First-principles data

α-cristobalite SiO2(101) with 4.9 Q3 silanols (single Si-OH) per nm², reaction Hf-O-H* + SiH(NMe2)3 → Hf-O-SiH(NMe2)2* + HNMe2 (next cycle's ligand exchange; following O-H* + HfCl4 → O-HfCl3* + HCl and then O-HfCl3* + H2O → O-HfCl2(OH)* + HCl and then O-HfCl2(OH)* + H2O → O-HfCl(OH)2* + HCl and then O-HfCl(OH)2* + H2O → O-Hf(OH)3* + HCl; the grafted Hf is bonded to one O and one OH of the surface), surface supercell of 1.63 nm² | r2SCAN+rVV10 | Si–O distance for the bond formed in the reaction, in the product: 1.62 Å | H–O distance for the bond formed in the reaction, in the product: 0.98 Å